When a Ge_Mg center in rutile magnesium fluoride is calculated with hybrid DFT (HSE06), the nearest-neighbour Ge–F distance, charge state +2 is 1.80 Å, the displacement of Ge from the lattice site in charge state +2 is 0.00 Å, the nearest-neighbour Ge–F distance, charge state -1 is 2.17 Å and the displacement of Ge from the lattice site in charge state -1 is 0.02 Å.
We ran DD-RSH-CAM on Ge on Y's site in orthorhombic YF3 [Pnma] and found that its nearest-neighbour Ge–F distance, charge state +1 is 1.74 Å, its displacement of Ge from the lattice site in charge state +1 is 0.50 Å, its nearest-neighbour Ge–F distance, charge state -1 is 1.91 Å, its displacement of Ge from the lattice site in charge state -1 is 0.34 Å, its nearest-neighbour Ge–F distance, charge state -2 is 2.27 Å and its displacement of Ge from the lattice site in charge state -2 is 0.38 Å.